Q: What does DFT-r2SCAN give for NiO8OsSr4 in #65?
A: The ΔHf is -2.35 eV/atom.

Q: What does DFT-r2SCAN give for NaSc6N2 in P-3m1 (remark: the magnetic order is undecided)?
A: The total magnetic moment per atom is 0.00 μB/atom.

Q: What does DFT-r2SCAN give for Pt3W in #8?
A: The mean atomic volume is 15.2 Å3/atom.

Task: estimate the r2SCAN+rVV10 result for Ag8Cs2Na2O20Rb3V5 in #121 (remark: or more).
Answer: effective hole mass mh* along the direction of largest mass 50 m_e

Task: estimate the DFT-PBEsol result for Ca2Ir2Sn in #15.
Answer: ρ 8.84 g cm⁻³, ΔE vs. competing phases 12 meV per atom and density of states at the Fermi level 0.21 per eV per atom

Q: What does DFT-r2SCAN give for Zr5IrTe3 in C2/m?
A: The ΔHf is -0.89 eV/atom.

Task: estimate the DFT-r2SCAN result for PuBO3 in R-3c.
Answer: mean atomic volume 13.2 Å3/atom

Task: estimate the DFT-r2SCAN result for the (110) surface of LaNiSi in I41md (no spin).
Answer: specific surface energy 1.19 J m-2

Q: What does DFT-r2SCAN give for PdRuF6 in R-3?
A: The mean atomic volume is 13.1 Å3/atom.

Task: estimate the r2SCAN+rVV10 result for the (010) surface of ZnInSnN3 in Cc.
Answer: specific surface energy 1.65 J m-2

Task: estimate the r2SCAN+rVV10 result for Cd14Se16Ti in #111.
Answer: ΔHf -0.75 eV/atom

Q: What does DFT-HSE06 give for K2BiS2 in P-1?
A: The calculated smallest direct band-gap energy Eg,dir is 2.12 eV.

Task: estimate the DFT-r2SCAN result for the (001) Mo3NiPt2 surface in #59 (no spin).
Answer: vacuum work function 5.20 eV

Q: What does r2SCANh give for Al23Ge2N36Y11 in #1?
A: The total magnetic moment per atom is 0.00 μB/atom.

Task: estimate the r2SCAN+rVV10 result for SnS in P213.
Answer: total magnetic moment per atom 0.00 μB/atom

Task: estimate the DFT-r2SCAN result for B3CuLa2Na2O9 in #38.
Answer: ΔHf -2.66 eV/atom

Task: estimate the evGW0 from r2SCAN result for β-Ca2O4Si in #14.
Answer: minimum vertical QP gap in eigenvalue-only self-consistent GW with fixed W (evGW0) 8.23 eV

Q: What does the study of adsorption in BEEF-vdW (on RPBE's structures) give for the (114) surface of D023 MnPd3 in I4/mmm?
A: The standard deviation of the hydrogen adsorption energy over the BEEF-vdW ensemble is 0.10 eV, the standard deviation σ_BEEF of the binding energy of adsorbed CO is 0.21 eV and the BEEF-vdW ensemble spread of the difference between the H* and CO* binding energies is 0.16 eV.

Q: What does DFT-r2SCAN give for IrO6Os2 in #58?
A: The ρ is 11.60 g cm⁻³, the ΔE vs. competing phases is 6 meV per atom, the atomization energy per atom is 5.52 eV/atom and the density of states at the Fermi level is 0.37 per eV per atom.

Task: estimate the r2SCAN+rVV10 result for the (20-1) O4Tl2W surface in #12.
Answer: specific surface energy 0.23 J m-2

Q: What does r2SCAN+rVV10 give for Ba2H4O in #11?
A: The shear modulus μ is 18 GPa and the E-modulus is 46 GPa.

Task: estimate the PBE0 result for Ca16O32PoSi7 in #6.
Answer: mean atomic volume 14.0 Å3/atom

Task: estimate the DFT-r2SCAN result for the (0001) Cu15Y2 surface in #166.
Answer: vacuum work function 4.40 eV

Task: estimate the DFT-r2SCAN result for Gd2HfO5 in #63.
Answer: maximum on-site magnetic moment 6.83 μB, magnetic polarization J 0.00 T and energy gain of the FM state over the most stable alternative spin configuration -4 meV per magnetic atom

Q: What does DFT-r2SCAN give for Al16CuPd6Sc6 in #225?
A: The ΔHf is -0.71 eV/atom.

Q: What does DFT-r2SCAN give for the neutral point defect V_Co in Co4Mn2Sb3Ti in #119 (Co-rich)?
A: The defect formation energy is 0.13 eV.

Task: estimate the DFT-r2SCAN result for Y3Sb5O12 in I-43m.
Answer: ΔHf -2.41 eV/atom

Q: What does r2SCAN+rVV10 give for Ag6Be3Sn2MoTe11Cl in Cm (remark: the magnetic order is undecided)?
A: The total magnetic moment per atom is 0.12 μB/atom.

Q: What does DFT-r2SCAN give for the neutral point defect V_N in AgCa15Ge16N32 in #82?
A: The total magnetic moment difference (cell with one vacancy minus perfect cell) is 1 μB.

Q: What does r2SCAN+rVV10 give for Au2CaO2 in #141?
A: The total magnetic moment per atom is 0.00 μB/atom.

Task: estimate the DFT-r2SCAN result for Al7PbS13Tl3 in #161.
Answer: mean atomic volume 27.2 Å3/atom

Task: estimate the DFT-r2SCAN result for NaS2Tb in #166.
Answer: ΔHf -2.14 eV/atom